Relaxed structures from a DFT study of interstitial O near the interface of amorphous ZrO2 on amorphous SiO2

They can include metastable forms and reference structures, such as a clean host or a free molecule. Learned potentials proposed many of the starting structures, and made any amorphous part.

A periodic cell (O301Si70Zr80, charge +2), relaxed in HSE06:
451
Lattice="11 11 0 -11 11 0 0 0 24.5741" pbc="T T T"
O -3.963 14.681 0.131
O 7.04 14.703 0.098
Zr -2.951 18.376 0.076
Zr -2.929 7.378 0.155
Zr 3.349 10.793 0.227
Si -3.001 13.359 0.208
Si 8.032 13.414 0.205
Zr -7.741 10.755 0.266
O 0.756 19.657 0.426
O 1.217 3.303 0.574
O 0.8 8.769 0.568
O 1.232 14.277 0.556
Zr -6.643 7.612 0.912
Zr 4.36 7.596 0.922
O -3.954 12.232 0.955
O 7.095 12.288 0.964
O -1.656 2.857 1.091
O -1.685 13.799 1.084
Zr -0.366 15.647 1.127
Zr -0.356 4.695 1.173
O 6.27 8.038 1.221
Zr -0.208 21.276 1.203
O -4.737 8.018 1.297
O -9.441 11.276 1.312
O 1.695 11.284 1.322
Zr -0.147 10.434 1.393
O -2.252 16.823 1.39
O -1.958 19.731 1.378
O -2.237 5.836 1.491
O -1.975 8.713 1.485
Zr -3.723 10.067 1.547
Zr 7.306 10.12 1.47
O -7.663 9.235 1.94
O 3.471 9.286 1.929
O -7.044 11.848 1.908
O 4.03 11.935 1.882
O 9.136 11.169 1.976
O -1.954 11.138 2.056
Zr 2.27 13.146 2.083
Zr -8.738 13.152 2.099
O 0.676 5.957 2.344
O 0.649 16.887 2.305
O 3.454 6.694 2.503
O -6.777 14.317 2.494
O 3.482 17.694 2.505
O 4.207 14.407 2.566
Zr -5.317 12.913 2.723
Zr 5.714 13.009 2.719
O 5.881 10.848 2.932
O 0.2 12.461 2.929
O 0.235 20.1 2.932
O 0.257 9.159 3.036
O -5.179 10.773 2.966
O -3.612 13.991 2.98
O 7.446 14.054 3.011
Zr -3.146 15.961 3.025
O 0.301 1.724 3.054
Zr -1.66 1.946 3.104
Zr -1.716 12.902 3.137
Zr -3.056 5.017 3.204
Zr 1.689 7.666 3.249
O -1.206 15.16 3.214
Zr 1.696 18.656 3.246
O -1.112 4.194 3.265
O 7.577 9.182 3.296
O 1.835 3.688 3.442
O -3.414 9.198 3.431
O 1.561 14.502 3.445
Zr -1.622 19.31 3.413
Zr -1.609 8.348 3.515
Zr -7.313 10.452 3.548
Zr 3.77 10.513 3.504
O -5.073 16.474 3.541
Zr 3.884 4.978 3.665
O -4.987 5.531 3.658
Zr 4.033 16.101 3.731
O -8.4 12.068 3.988
O 2.597 12.064 3.953
O -2.715 17.651 4.189
O 8.298 11.633 4.341
Zr 0.368 16.023 4.339
Zr 0.442 5.065 4.4
O -2.619 6.702 4.354
O -0.022 7.159 4.515
O 2.829 8.774 4.535
O -2.781 11.625 4.456
O -0.081 18.133 4.452
O -8.279 8.772 4.553
O 2.212 16.985 4.629
O 2.247 6.051 4.687
O -5.567 12.663 4.695
O 5.426 12.722 4.665
Zr 6.73 10.195 4.833
Zr -4.33 10.182 4.93
Zr 1.167 13.036 5.025
Zr 1.184 2.054 5.067
O 4.726 10.244 5.241
O -0.983 13.366 5.215
O -0.962 2.401 5.264
O -6.338 10.19 5.268
O -1.742 20.056 5.338
O -7.033 14.921 5.419
O 3.884 14.872 5.399
O -3.473 15.423 5.425
O -3.34 4.465 5.471
O -4.822 8.232 5.529
O -1.596 9.106 5.463
Zr -4.419 17.289 5.47
O 4.551 6.344 5.642
O 6.185 8.282 5.559
O 0.337 11.197 5.649
O 4.532 17.292 5.637
Zr -4.405 6.283 5.684
O -10.667 11.219 5.699
O 1.341 3.936 5.882
O 1.241 14.913 5.885
O -0.884 16.31 5.986
O -0.761 5.338 6.112
Zr 4.156 8.4 6.116
Zr 9.248 11.479 6.11
Zr -6.852 8.38 6.222
Zr -1.728 11.399 6.155
Zr -1.181 18.314 6.272
Zr -1.101 7.321 6.372
Zr -6.493 13.181 6.399
Zr 4.489 13.184 6.38
Zr -2.039 14.668 6.523
Zr -1.927 3.705 6.629
O 7.312 10.868 6.619
Zr 2.745 16.164 6.641
Zr 2.857 5.211 6.709
O -8.511 12.663 6.702
O 2.469 12.66 6.666
O -3.595 10.626 6.796
O -2.928 6.761 7.131
Zr 0.986 10.056 7.109
O -3.019 17.709 7.074
O 2.929 9.675 7.246
O 8.416 12.918 7.239
O 0.421 19.053 7.216
Zr 0.871 21.098 7.226
O 0.552 8.062 7.294
O -2.571 12.85 7.26
O -8.196 9.7 7.423
O 3.124 18.018 7.487
O 3.303 7.083 7.641
O -6.059 11.534 7.624
O -5.016 13.826 7.692
O 5.924 13.882 7.662
O 9.852 10.393 7.782
O 4.867 11.572 7.8
O -0.9 10.499 7.884
O 3.482 3.702 8.043
O -5.912 8.71 7.988
O 3.422 14.71 8.024
O 0.085 3.048 8.129
O 1.333 5.52 8.139
O 1.202 16.515 8.093
O 5.188 8.915 8.21
O -5.189 5.756 8.266
Zr -4.165 11.906 8.336
Zr 6.821 12.041 8.307
O 0.087 13.923 8.267
O 6.516 9.351 8.384
O -2.081 15.339 8.407
O 5.65 5.728 8.518
Zr 1.873 2.262 8.621
O -2.17 4.256 8.575
Zr 1.906 13.303 8.604
O 1.525 11.182 8.741
O -10.003 11.418 8.742
Zr 1.698 18.415 8.885
Zr 1.729 7.335 9.047
Zr -3.265 16.954 9.002
Zr -3.217 6.022 9.056
Zr -6.976 10.357 9.057
Zr 3.572 10.567 9.05
O -1.216 6.515 9.327
Zr -5.809 14.849 9.338
Zr -0.167 15.632 9.349
Zr -0.163 4.623 9.358
Zr 5.117 14.997 9.363
Zr -6.074 7.378 9.472
O 6.521 10.131 9.561
O -7.592 12.323 9.637
O -1.317 17.454 9.556
Zr 4.815 7.36 9.651
O 3.169 8.658 9.742
O -4.919 10.39 9.695
O 8.48 12.176 9.685
O 0.446 19.903 9.697
O -7.794 8.511 9.753
Zr 10.141 10.838 9.77
O -2.532 11.968 9.783
O 3.393 12.518 9.764
O -4.045 7.6 9.94
O 0.433 8.838 9.866
Zr -0.758 10.65 9.878
O 6.879 7.446 10.042
O 3.756 16.816 10.03
O 6.022 13.161 10.145
O 3.395 6.106 10.219
O -4.988 13.108 10.203
O -3.971 15.443 10.233
O -4.111 4.594 10.308
O 1.45 14.627 10.448
O 1.383 3.51 10.451
O 1.078 17.297 10.585
O 0.907 6.136 10.654
Zr 8.005 13.888 10.704
O -1.919 9.265 10.849
O 9.178 9.343 10.764
Zr -2.987 13.724 10.775
O -1.162 3.734 11.014
O 0.072 11.976 10.995
O -1.161 14.649 10.985
Zr -0.54 18.691 11.035
Zr -0.65 7.559 11.094
Zr -3.94 9.367 11.14
O -6.978 14.726 11.092
O -0.083 0.927 11.169
O 4.096 14.726 11.224
O -5.882 8.349 11.447
Zr 7.314 8.939 11.397
O -7.107 10.611 11.427
O 3.997 10.653 11.371
O 5.133 8.341 11.544
Zr -6.836 12.703 11.572
Zr 4.254 12.753 11.645
Zr 2.622 16.115 11.6
Zr 2.492 5.04 11.681
Zr 0.318 13.643 11.998
Zr 0.207 2.602 12.075
O -2.144 6.586 12.057
O -2.298 18.151 12.09
O 7.193 10.744 12.158
O -3.714 10.892 12.33
Si -6.816 9.324 12.363
Si 4.215 9.398 12.38
O -8.635 12.966 12.546
O 8.067 13.193 12.52
O 2.413 12.915 12.553
O 0.382 7.646 12.749
O -3.117 13.38 12.662
O 0.326 18.707 12.777
O 2.898 8.795 13.109
Si 7.088 12.037 13.126
O -5.579 12.606 13.064
O 5.583 12.618 13.067
O 0.91 4.331 13.216
O -3.761 8.212 13.17
O -8.073 8.703 13.167
O 0.98 15.358 13.152
O 3.45 16.907 13.219
O 3.373 5.887 13.255
Si -4.034 12.17 13.257
Si -2.669 7.02 13.5
O 7.178 8.332 13.465
O -5.806 9.747 13.592
O 5.124 9.826 13.688
Si -2.649 18.202 13.664
O 0.272 12.874 13.84
O 0.291 1.84 13.932
Si -9.162 12.436 14.025
Si 1.808 12.442 14.015
O -8.976 10.867 14.137
O 1.919 10.878 14.19
O -3.358 5.837 14.345
Si 0.044 7.525 14.312
Si -4.864 8.663 14.328
O -3.275 16.901 14.346
O -1.559 7.749 14.432
O -1.383 15.187 14.426
Si 0.086 18.575 14.355
Si 5.976 8.746 14.527
Si -8.662 9.364 14.542
Si 2.27 9.365 14.509
O -1.429 4.157 14.582
Si 4.216 6.049 14.615
O -5.668 7.303 14.57
O 7.529 11.695 14.64
Si 0.216 15.56 14.611
Si 4.298 17.039 14.585
O -1.505 18.844 14.589
Si 0.172 4.54 14.691
O 5.212 7.35 14.658
O -3.633 11.881 14.784
O 5.009 15.596 14.821
O -5.964 15.662 14.804
O 0.427 17.126 14.926
O 0.385 6.109 14.975
O 0.939 8.641 15.038
O -8.238 13.152 15.113
O 2.7 13.192 15.104
O 0.998 19.667 15.084
Si -2.608 15.775 15.324
Si -2.693 4.79 15.397
O -3.998 9.359 15.5
O 3.336 9.297 15.724
O 6.867 9.391 15.707
O -7.611 9.319 15.765
O -3.803 14.836 15.9
O 0.658 3.812 16.044
O 3.385 6.255 16.005
Si -3.43 10.831 15.973
Si 7.653 10.831 15.977
O 0.642 14.831 15.981
O 7.149 14.79 15.966
O 3.502 17.328 15.982
Si 5.529 14.872 16.184
Si -5.411 14.954 16.157
O -6.059 13.5 16.444
O -1.901 10.9 16.514
O 9.204 10.86 16.462
O 4.851 13.421 16.471
O -2.07 5.596 16.647
Si -7.587 13.006 16.582
Si 3.293 12.993 16.593
O -1.889 16.441 16.599
O 0.328 1.371 17.071
O -7.782 11.516 17.131
O 2.951 11.5 17.071
O 0.194 12.446 17.058
Si 3.321 9.949 17.206
O -4.322 11.26 17.241
Si 0.902 2.889 17.342
Si -7.638 9.932 17.261
O 6.871 11.398 17.264
Si 0.803 13.946 17.316
Si 4.147 6.2 17.442
O 5.003 15.764 17.445
O -5.918 15.863 17.418
Si 4.277 17.221 17.412
O 2.504 2.901 17.577
O -5.47 7.233 17.582
O 2.401 13.909 17.589
O 5.192 7.414 17.695
Si 10.018 11.603 17.663
Si -1.091 11.679 17.69
O 4.769 9.97 17.824
O -6.264 9.682 18.012
Si -2.054 5.729 18.247
O 2.407 9.049 18.174
O -8.691 9.14 18.193
Si -2.15 16.748 18.155
O -3.472 17.602 18.282
Si -4.877 10.334 18.421
Si 6.161 10.461 18.361
O -1.958 12.84 18.448
O 9.186 12.751 18.474
O 3.053 6.439 18.61
O 0.053 14.505 18.644
O 3.227 17.613 18.571
O 0.201 3.398 18.711
O -0.72 6.497 18.724
O -3.938 9.054 18.726
O 6.967 9.097 18.716
O -0.912 17.594 18.712
O -3.269 6.567 18.802
Si -4.504 7.539 18.842
Si 6.394 7.584 18.767
O 10.364 10.497 18.791
O -2.241 4.28 18.912
O -0.689 10.633 18.857
O -2.385 15.383 18.977
Si -1.282 3.059 19.279
Si 2.607 7.87 19.273
Si -1.41 14.139 19.259
Si 2.58 18.941 19.263
O -5.061 11.218 19.738
O 5.975 11.319 19.694
O 1.183 18.531 19.87
O 1.218 7.661 19.999
Si -0.313 7.239 20.095
Si -0.357 18.218 20.078
O -5.208 7.249 20.264
O 5.947 7.166 20.273
Si 9.89 10.191 20.308
O 3.669 8.364 20.407
O -1.147 8.593 20.418
Si -1.151 10.203 20.35
O -7.484 8.45 20.503
O -1.114 19.591 20.498
O 8.417 10.761 20.64
O -2.628 10.742 20.712
O -1.325 2.877 20.9
Si -4.036 11.487 20.937
Si 7.019 11.522 20.887
O -1.402 13.888 20.872
O -3.855 13.075 21.045
O 7.214 13.102 21.045
O -0.506 6.197 21.329
Si -6.357 7.618 21.324
Si 4.753 7.551 21.297
O 10.933 10.932 21.309
O -0.533 17.134 21.277
O -0.135 10.881 21.423
Si -2.633 2.874 21.858
O 3.993 6.256 21.898
Si -2.694 13.845 21.852
O 3.916 17.299 21.914
O -3.185 4.342 22.237
O 6.311 10.959 22.215
O -3.232 15.311 22.249
O -4.732 10.966 22.291
O -5.631 8.492 22.507
O 5.412 8.482 22.478
O 1.062 18.505 22.717
O 1.02 1.877 22.798
O 1.058 7.55 22.844
Si -10.552 11.347 22.769
Si 0.433 11.356 22.846
O 1.013 12.886 22.787
Si -0.299 17.571 22.817
Si -0.309 6.631 22.874
O -5.819 15.192 22.943
O 5.211 15.257 22.888
O 2.594 4.115 22.986
O 2.611 15.126 22.982
Si 3.873 5.143 23.084
O -9.271 10.284 23.114
Si 3.881 16.166 23.078
Si 6.14 9.734 23.21
O 1.733 10.312 23.167
Si -4.905 9.724 23.272
O -2.483 13.046 23.266
O 8.57 13.085 23.277
O -1.547 18.435 23.318
Si -4.304 4.645 23.377
O -1.55 7.503 23.369
Si -4.334 15.604 23.404
Si 1.972 2.815 23.734
Si 1.99 13.816 23.706
Si 1.607 19.668 23.657
O -4.209 6.17 23.819
Si 1.605 8.722 23.77
O -4.253 17.14 23.811
O -0.19 5.403 23.934
O -0.156 16.356 23.885
O -3.52 9.353 24.035
O 7.527 9.364 23.966
O 10.43 11.027 23.95
O -7.829 8.627 24.066
O 3.195 8.66 24.096
O -0.52 11.101 24.1
O 3.118 12.814 24.304
O -7.922 12.805 24.368
O 3.898 5.944 24.481
O 5.304 10.279 24.509
O 3.931 16.944 24.49
O -5.782 10.21 24.566

A periodic cell (O301Si70Zr80, charge +1, net moment 1 μB), relaxed in HSE06:
451
Lattice="11 11 0 -11 11 0 0 0 24.5741" pbc="T T T"
Zr -2.964 7.388 0.113
O -3.949 14.7 0.111
O 7.021 14.705 0.072
Zr -2.964 18.376 0.123
Si -2.985 13.388 0.214
Si 7.985 13.396 0.186
Zr -7.721 10.776 0.284
Zr 3.289 10.781 0.269
O 0.76 8.716 0.5
O 0.726 19.724 0.469
O 1.196 3.3 0.588
O 1.203 14.296 0.583
Zr -6.679 7.603 0.94
Zr 4.324 7.601 0.939
O 7.041 12.278 0.948
O -3.94 12.265 0.956
O -1.702 2.838 1.074
O -1.68 13.826 1.108
Zr -0.39 4.688 1.161
O -4.771 8.021 1.236
O 6.231 8.03 1.236
Zr -0.377 15.681 1.184
Zr -0.21 10.341 1.302
O -9.42 11.287 1.312
O 1.59 11.286 1.319
Zr -0.22 21.344 1.284
O -1.976 8.743 1.41
O -1.977 19.75 1.403
O -2.284 5.879 1.504
Zr -3.727 10.112 1.511
Zr 7.261 10.112 1.492
O -2.27 16.881 1.51
O 3.397 9.278 1.943
O -7.037 11.889 1.937
O 3.965 11.897 1.918
O -7.611 9.279 1.963
O -1.937 11.155 2.032
O 9.051 11.168 2
Zr -8.774 13.135 2.12
Zr 2.225 13.144 2.12
O 0.642 5.906 2.334
O 0.645 16.922 2.345
O 3.439 6.7 2.532
O 3.447 17.708 2.536
O -6.824 14.372 2.556
O 4.182 14.38 2.552
Zr 5.664 12.973 2.75
Zr -5.331 12.967 2.755
O 0.206 1.569 3.019
O 0.206 9.115 2.987
O -5.146 10.815 2.979
O 5.835 10.809 2.962
O 0.217 12.587 3.023
O -3.609 14.024 3.012
O 7.383 14.045 3.005
O 0.212 20.125 2.971
Zr -1.724 1.949 3.089
O -1.18 4.164 3.237
Zr -3.121 5.013 3.191
Zr -1.719 12.92 3.15
Zr -3.115 15.994 3.192
Zr 1.668 7.67 3.298
O -3.457 9.134 3.327
O 7.545 9.153 3.313
O -1.176 15.175 3.26
Zr 1.678 18.686 3.311
Zr -1.654 8.285 3.443
Zr -1.649 19.292 3.423
O 1.636 3.554 3.476
O 1.644 14.579 3.472
Zr -7.265 10.482 3.575
Zr 3.708 10.482 3.554
Zr 3.95 5.05 3.728
O -5.044 5.481 3.693
Zr 3.956 16.055 3.731
O -5.053 16.487 3.658
O -8.459 12.025 4.002
O 2.558 12.052 3.989
O -2.672 17.675 4.348
Zr 0.375 5.025 4.383
O -2.663 6.649 4.358
O -2.782 11.606 4.422
O 8.186 11.645 4.369
Zr 0.38 16.054 4.396
O -0.073 7.136 4.484
O -0.078 18.162 4.488
O -8.257 8.808 4.587
O 2.728 8.796 4.565
O 2.192 6.004 4.68
O -5.661 12.713 4.688
O 5.363 12.712 4.685
O 2.204 17.026 4.682
Zr -4.273 10.098 4.907
Zr 6.681 10.094 4.878
Zr 1.117 2.018 5.057
Zr 1.139 13.049 5.06
O -1.023 2.36 5.232
O -6.269 10.177 5.281
O 4.698 10.178 5.259
O -1.005 13.385 5.258
O -1.745 20.137 5.319
O 3.867 3.888 5.422
O -1.747 9.077 5.357
O 3.878 14.892 5.411
O -3.383 15.414 5.443
O -3.369 4.408 5.531
O -4.811 8.173 5.538
O 6.175 8.186 5.522
Zr -4.439 6.207 5.738
O 4.491 6.295 5.659
O 0.29 11.212 5.701
Zr -4.459 17.217 5.684
O 4.505 17.297 5.68
O -10.749 11.172 5.782
O 1.25 3.89 5.89
O 1.262 14.926 5.898
Zr 9.182 11.42 6.024
O -0.827 5.32 6.09
O -0.827 16.347 6.098
Zr -6.82 8.373 6.232
Zr 4.15 8.383 6.236
Zr -1.78 11.418 6.158
Zr -1.158 7.335 6.311
Zr -1.208 18.359 6.31
Zr -6.548 13.192 6.428
Zr 4.474 13.201 6.422
Zr -1.967 14.69 6.621
Zr -1.934 3.661 6.674
Zr 2.753 5.175 6.682
O 7.331 10.706 6.71
O -8.601 12.609 6.725
O 2.441 12.641 6.709
Zr 2.768 16.175 6.688
O -3.676 10.686 6.767
O -2.932 6.756 7.147
O -2.976 17.653 7.112
O 0.478 8.097 7.224
Zr 0.91 10.14 7.225
O 0.491 19.093 7.196
Zr -10.042 10.088 7.271
O 8.48 12.81 7.288
O -2.61 12.879 7.252
O 2.839 9.716 7.417
O -8.163 9.767 7.434
O 3.174 7.026 7.559
O 4.931 11.556 7.631
O 3.16 18.041 7.557
O -6.112 11.579 7.677
O -5.083 13.893 7.67
O 5.96 13.87 7.678
O -1.108 10.372 7.827
O 9.65 10.06 7.9
O 3.405 3.661 8.046
O -5.899 8.731 8.003
O 5.115 8.736 7.996
O 3.456 14.685 8.031
O -1.961 19.905 7.951
O 1.256 5.537 8.118
O 1.265 16.52 8.132
O 0.06 3.094 8.155
O -5.17 5.751 8.234
O 0.081 14.023 8.164
Zr -4.206 11.988 8.328
Zr 6.797 11.991 8.338
O -5.202 16.751 8.265
Zr 1.83 2.256 8.609
O -2.178 4.247 8.609
Zr 1.873 13.242 8.636
O -2.159 15.248 8.569
O -10.352 11.481 8.674
O 1.023 11.395 8.785
Zr 1.675 7.432 8.902
Zr 1.672 18.406 8.918
Zr -3.195 6.041 9.073
Zr -6.92 10.337 9.112
Zr 4.038 10.354 9.064
Zr -3.205 17.012 9.06
Zr -0.145 4.653 9.388
O -1.189 6.513 9.378
Zr 4.917 7.367 9.447
Zr -5.875 14.999 9.351
Zr 5.138 14.992 9.356
Zr -0.153 15.619 9.356
O -1.199 17.494 9.386
Zr -6.095 7.35 9.453
O 3.419 12.306 9.645
O -4.89 10.435 9.709
O 6.118 10.448 9.7
O -2.565 12.093 9.75
O -7.778 12.201 9.666
O 0.424 19.951 9.713
O -7.81 8.507 9.755
O 3.2 8.514 9.755
O 0.429 8.917 9.768
Zr -0.83 10.757 9.821
O 8.51 12.103 9.785
O -4.064 7.607 9.916
O 6.95 7.59 9.933
Zr 10.161 10.847 10.034
O 3.778 5.805 10.069
O -5.048 13.185 10.146
O 6.039 13.206 10.144
O 3.78 16.79 10.059
O -4.102 4.63 10.327
O -4.094 15.586 10.3
O 1.416 14.551 10.434
O 1.403 3.554 10.463
O 1.082 6.255 10.601
O 1.086 17.268 10.623
Zr -3.007 13.867 10.712
Zr 7.999 13.92 10.721
O -1.912 9.273 10.803
O 9.092 9.281 10.859
O -1.132 3.703 11.043
O -1.161 14.704 11.013
Zr -0.577 7.642 11.066
Zr -3.921 9.352 11.128
Zr 7.063 9.353 11.13
O -6.997 14.638 11.125
Zr -0.582 18.65 11.055
O -0.113 11.945 11.171
O 4.037 14.644 11.152
O -0.055 0.879 11.389
O -5.882 8.325 11.43
O 5.125 8.332 11.431
O -7.08 10.576 11.438
O 3.911 10.583 11.414
Zr 2.631 5.095 11.584
Zr -6.816 12.669 11.554
Zr 4.206 12.669 11.57
Zr 2.619 16.065 11.609
O -2.069 6.609 12.007
Zr 0.263 13.629 12.042
Zr 0.289 2.681 12.127
O -2.023 17.642 12.076
O -3.668 10.871 12.315
O 7.356 10.881 12.307
Si -6.796 9.291 12.374
Si 4.191 9.301 12.354
O 2.388 12.904 12.515
O -8.605 12.944 12.562
O -3.118 13.393 12.582
O 7.928 13.404 12.583
O 0.387 18.863 12.729
O 0.396 7.685 12.753
O -5.552 12.573 13.034
O 5.493 12.584 13.042
O -3.736 8.179 13.127
O 2.923 8.696 13.148
O 1.022 15.35 13.148
O 0.956 4.36 13.247
O 3.503 5.902 13.173
O 7.263 8.206 13.155
O -8.045 8.689 13.202
Si -3.994 12.17 13.205
Si 7.049 12.18 13.206
O 3.49 16.88 13.201
Si -2.626 6.999 13.447
Si -2.592 18.07 13.501
O -5.766 9.72 13.581
O 5.218 9.735 13.566
O 0.303 12.885 13.9
O 0.339 1.899 13.979
Si -9.13 12.434 14.046
Si 1.835 12.424 13.995
O -8.979 10.861 14.15
O 1.958 10.852 14.113
O -3.317 5.798 14.268
Si 0.054 7.541 14.314
Si -4.815 8.639 14.303
Si 6.174 8.678 14.319
Si 0.081 18.62 14.285
O -1.553 7.731 14.418
O -1.347 15.182 14.433
O -3.267 16.89 14.362
Si 4.332 6.054 14.549
Si 2.279 9.348 14.503
O -1.52 18.827 14.456
O -1.374 4.165 14.631
O -5.62 7.282 14.565
O 5.36 7.326 14.605
Si -8.667 9.359 14.557
Si 0.247 15.585 14.596
Si 4.331 17.027 14.57
Si 0.224 4.561 14.725
O -3.586 11.891 14.739
O 7.48 11.901 14.736
O -5.911 15.634 14.771
O 5.034 15.583 14.819
O 0.442 17.163 14.836
O 0.417 6.137 14.991
O 0.93 8.668 15.049
O -8.194 13.135 15.133
O 2.755 13.144 15.083
O 0.983 19.674 15.093
Si -2.576 15.781 15.326
Si -2.671 4.805 15.383
O -3.931 9.348 15.451
O 7.066 9.395 15.464
O 3.348 9.306 15.704
O -7.615 9.321 15.781
O 3.465 6.287 15.916
Si -3.389 10.832 15.921
Si 7.724 10.845 15.916
O -3.76 14.832 15.919
O 7.177 14.808 15.967
O 0.698 14.89 15.98
O 3.535 17.33 15.967
O 0.718 3.852 16.087
Si -5.373 14.94 16.136
Si 5.558 14.869 16.183
O 9.281 10.9 16.395
O -6.012 13.484 16.441
O -1.866 10.918 16.478
O 4.895 13.411 16.47
O -2.113 5.672 16.626
Si -7.542 13.001 16.6
Si 3.337 12.979 16.58
O -1.841 16.439 16.601
O 0.226 12.469 17.02
O 0.384 1.385 17.082
O 3.004 11.496 17.095
Si 3.36 9.938 17.187
O -4.302 11.229 17.184
O -7.742 11.517 17.163
Si -7.623 9.93 17.275
O 6.953 11.275 17.258
Si 0.844 13.965 17.291
Si 0.954 2.901 17.367
Si 4.162 6.194 17.383
O -5.919 15.849 17.38
O 5.016 15.757 17.441
Si 4.299 17.22 17.402
O 2.558 2.905 17.597
O -5.438 7.217 17.589
Si 10.056 11.619 17.636
O 2.442 13.91 17.56
O 5.207 7.386 17.706
Si -1.048 11.685 17.654
O 4.826 9.915 17.758
O -6.242 9.663 18.012
Si -2.051 5.752 18.228
O -8.683 9.147 18.208
O 2.434 9.051 18.159
Si -2.126 16.726 18.156
O -3.48 17.527 18.28
Si -4.849 10.325 18.385
Si 6.202 10.381 18.351
O -1.909 12.828 18.444
O 9.208 12.768 18.43
O 3.034 6.424 18.522
O 0.101 14.497 18.638
O 3.243 17.62 18.554
O 0.24 3.39 18.739
O -0.709 6.515 18.687
O -3.919 9.046 18.723
O 6.99 9.021 18.743
O -0.92 17.599 18.741
Si 6.402 7.516 18.785
O 10.372 10.522 18.788
O -0.644 10.62 18.804
O -2.205 4.285 18.857
O -3.255 6.56 18.857
Si -4.492 7.534 18.861
O -2.342 15.358 18.975
Si 2.623 7.846 19.228
Si -1.265 3.062 19.259
Si -1.36 14.125 19.259
Si 2.585 18.934 19.262
O -5.009 11.25 19.677
O 5.978 11.256 19.668
O 1.196 18.498 19.872
O 1.243 7.631 19.97
Si -0.295 7.235 20.068
Si -0.349 18.222 20.1
O 5.955 7.098 20.29
O -5.212 7.26 20.279
Si -1.108 10.21 20.303
Si 9.9 10.21 20.308
O 3.695 8.322 20.36
O -1.107 8.602 20.393
O -7.489 8.448 20.505
O -1.079 19.612 20.5
O 8.416 10.755 20.625
O -2.584 10.75 20.665
O -1.355 2.869 20.876
Si -3.995 11.49 20.892
Si 7.005 11.492 20.872
O -1.362 13.884 20.875
O -3.813 13.074 21.038
O 7.185 13.076 21.009
O -0.519 6.189 21.294
Si 4.754 7.525 21.292
Si -6.369 7.618 21.335
O 10.912 10.955 21.34
O -0.537 17.16 21.316
O -0.087 10.904 21.361
Si -2.669 2.852 21.829
O 3.968 6.255 21.91
Si -2.662 13.852 21.851
O 3.899 17.301 21.923
O -3.223 4.32 22.195
O -4.713 10.946 22.222
O 6.306 10.941 22.208
O -3.22 15.317 22.225
O -5.663 8.503 22.519
O 5.395 8.476 22.46
O 1.013 1.895 22.809
Si -0.329 6.62 22.844
O 1.047 7.532 22.789
Si 0.431 11.349 22.814
Si -10.565 11.367 22.802
O 0.999 12.884 22.811
O 1.04 18.536 22.769
O -5.809 15.206 22.932
O 5.181 15.249 22.878
Si -0.326 17.608 22.859
O 2.593 4.122 23.009
O 2.585 15.123 23.004
Si 3.877 5.143 23.098
O -9.28 10.307 23.132
O 1.725 10.301 23.15
Si 3.856 16.163 23.087
Si -4.913 9.744 23.244
Si 6.105 9.727 23.215
Si -4.327 4.634 23.346
O -1.572 7.495 23.332
O -2.452 13.072 23.274
O 8.524 13.069 23.253
O -1.575 18.474 23.345
Si -4.319 15.616 23.384
Si 1.595 8.698 23.722
Si 1.962 13.818 23.742
Si 1.58 19.708 23.705
Si 1.967 2.823 23.752
O -4.216 6.163 23.767
O -4.23 17.151 23.793
O -0.22 5.4 23.915
O -0.199 16.398 23.937
O -3.53 9.367 24.005
O 7.48 9.359 23.996
O -0.565 11.049 24.021
O 10.434 11.069 24.005
O -7.851 8.648 24.11
O 3.171 8.64 24.093
O -7.921 12.821 24.381
O 3.081 12.813 24.352
O 3.912 5.939 24.497
O -5.764 10.29 24.529
O 5.239 10.273 24.493
O 3.915 16.939 24.499
